Computed values

[OFR2] C4H10N4S2 (#14) (remark: doubtful: it includes the strain energy of another functional's geometry): E_form = -0.10 eV per atom
[PET-OMat-S (machine-learned potential)] Al4RhRu2 (#166): E_form = -0.61 eV per atom